r²SCAN run on diamond (carbon), As_C–C_i center, most stable geometry for each charge state (remark: the spin is unsure) finished: relaxation volume (charge state +1, electron reservoir at the VBM) = 21.6 Å^3, V_rel (q = +1, E_F = CBM) = 22.4 Å^3, minimum dE_f/dε over defect orientations for biaxial tensile strain in the (001) plane, q = +1, E_F at the VBM = -1275 meV/%, (dE_f/dε_∥)_max over orientations, (001) biaxial strain, tension positive, q = +1, E_F = E_VBM = -709 meV/%, minimum ∂E_form/∂ε over orientations, uniaxial tension along [110] with lateral relaxation, charge state +1, Fermi level at E_v = -675 meV/%, max. dE_f/dε over orientations (uniaxial stress ∥ [110], tensile ε > 0, q = +1, E_F = E_VBM) = -325 meV/%
r²SCAN run on baddeleyite (zirconia), Cl_O–Sr_Zr center, most stable geometry for each charge state (remark: not checked against measurements) finished: relaxation volume (charge state -2, electron reservoir at the VBM) = 18.6 Å^3, V_rel (q = -2, E_F = CBM) = 18.3 Å^3
DD-r2SCAN run on c-silicon, Zn_Si–F_i center, most stable geometry for each charge state finished: relaxation volume (charge state -1, electron reservoir at the VBM) = 14.8 Å^3, V_rel (q = -1, E_F = CBM) = 17.6 Å^3, minimum dE_f/dε over defect orientations for biaxial tensile strain in the (001) plane, q = -1, E_F at the VBM = -120 meV/%, (dE_f/dε_∥)_max over orientations, (001) biaxial strain, tension positive, q = -1, E_F = E_VBM = -112 meV/%, minimum ∂E_form/∂ε over orientations, uniaxial tension along [110] with lateral relaxation, charge state -1, Fermi level at E_v = -93 meV/%, max. dE_f/dε over orientations (uniaxial stress ∥ [110], tensile ε > 0, q = -1, E_F = E_VBM) = -20 meV/%
r²SCAN run on wurtzite GaN (P63mc), Li on Ga's site next to S on N's site, in its lowest form at each charge (remark: not checked against measurements) finished: relaxation volume (charge state -1, electron reservoir at the VBM) = 10.7 Å^3, V_rel (q = -1, E_F = CBM) = 5.0 Å^3, strain derivative of the defect formation energy, dE_f/dε, for biaxial tension in the (001) plane, q = -1, E_F at the VBM = -167 meV/%, minimum ∂E_form/∂ε over orientations, uniaxial tension along [100] with lateral relaxation, charge state -1, Fermi level at E_v = -63 meV/%, max. dE_f/dε over orientations (uniaxial stress ∥ [100], tensile ε > 0, q = -1, E_F = E_VBM) = -53 meV/%
HSE run on bixbyite In2O3 (Ia-3), Sn on In's site next to interstitial O, in its lowest form at each charge (remark: not checked against measurements) finished: relaxation volume (charge state +1, electron reservoir at the VBM) = 6.6 Å^3, V_rel (q = +1, E_F = CBM) = 12.5 Å^3, minimum dE_f/dε over defect orientations for biaxial tensile strain in the (001) plane, q = +1, E_F at the VBM = -96 meV/%, (dE_f/dε_∥)_max over orientations, (001) biaxial strain, tension positive, q = +1, E_F = E_VBM = -43 meV/%, minimum ∂E_form/∂ε over orientations, uniaxial tension along [110] with lateral relaxation, charge state +1, Fermi level at E_v = -81 meV/%, max. dE_f/dε over orientations (uniaxial stress ∥ [110], tensile ε > 0, q = +1, E_F = E_VBM) = 16 meV/%
DD-r2SCAN run on monoclinic HfO2 (P21/c), Mg on Hf's site next to Nb on Hf's site, in its lowest form at each charge (remark: the pair may not be bound; not checked against measurements) finished: relaxation volume (charge state -3, electron reservoir at the VBM) = 7.6 Å^3, V_rel (q = -3, E_F = CBM) = 3.9 Å^3
DD-r2SCAN run on θ-alumina (No. 12), F_O–Hf_Al center, most stable geometry for each charge state (remark: not checked against measurements) finished: relaxation volume (charge state -2, electron reservoir at the VBM) = 17.1 Å^3, V_rel (q = -2, E_F = CBM) = 2.6 Å^3, strain derivative of the defect formation energy, dE_f/dε, for biaxial tension in the (001) plane, q = -2, E_F at the VBM = -314 meV/%, dE_f/dε (uniaxial stress ∥ [100], tensile ε > 0, q = -2, E_F = E_VBM) = -129 meV/%
HSE run on beta-gallium oxide (No. 12), Be_Ga–Li_Ga center, most stable geometry for each charge state (remark: not checked against measurements) finished: relaxation volume (charge state -2, electron reservoir at the VBM) = -2.5 Å^3, V_rel (q = -2, E_F = CBM) = -17.3 Å^3
HSE run on zinc-blende gallium arsenide (No. 216), Ag_Ga, most stable geometry for each charge state finished: relaxation volume (charge state -2, electron reservoir at the VBM) = 7.4 Å^3, V_rel (q = -2, E_F = CBM) = -30.1 Å^3, strain derivative of the defect formation energy, dE_f/dε, for biaxial tension in the (001) plane, q = -2, E_F at the VBM = -38 meV/%, dE_f/dε (uniaxial stress ∥ [110], tensile ε > 0, q = -2, E_F = E_VBM) = -19 meV/%
DD-r2SCAN run on cubic yttrium oxide (No. 206), Hf_Y–H_i center, most stable geometry for each charge state (remark: the pair may not be bound; not checked against measurements) finished: relaxation volume (charge state +2, electron reservoir at the VBM) = -3.5 Å^3, V_rel (q = +2, E_F = CBM) = 5.8 Å^3, minimum dE_f/dε over defect orientations for biaxial tensile strain in the (001) plane, q = +2, E_F at the VBM = 25 meV/%, (dE_f/dε_∥)_max over orientations, (001) biaxial strain, tension positive, q = +2, E_F = E_VBM = 48 meV/%, minimum ∂E_form/∂ε over orientations, uniaxial tension along [110] with lateral relaxation, charge state +2, Fermi level at E_v = -8 meV/%, max. dE_f/dε over orientations (uniaxial stress ∥ [110], tensile ε > 0, q = +2, E_F = E_VBM) = 36 meV/%
DD-r2SCAN run on hexagonal La2O3 (P-3m1), F on O's site next to Ge on La's site, in its lowest form at each charge (remark: not checked against measurements) finished: Ω_rel at q = 0 = 4.0 Å^3, dE_f/dε for biaxial strain in the (001) plane, tension positive, q = 0 = 36 meV/%, lowest slope of formation energy vs. tensile strain among defect orientations, uniaxial stress along [100], charge 0 = -3 meV/%, highest slope of formation energy vs. tensile strain among defect orientations, uniaxial stress along [100], charge 0 = 16 meV/%